Computed values

Task: estimate the HSE06 result for the Sc_Ga–Mn_Ga center in wurtzite GaN (charge +1, spin 3/2, about Cs symmetry, nucleus: Ga with 4 N at 1.93 to 1.98 Å, 3.25 Å from the atom with the most spin, mean of 2 alike) (remark: the sign means little, as η is near 1).
Answer: CQ(⁶⁹Ga) 8.45 MHz and EFG asymmetry parameter η 0.99